Computed values

PW91 run on Pd3BiSbSe2 (#12) (remark: doubtful: it includes the strain energy of another functional's geometry) finished: energy of mixing ΔE_mix (reference states: Pd3Bi2Se2 and Pd3Sb2Se2, both in space group C2/m) = -15.11 meV/atom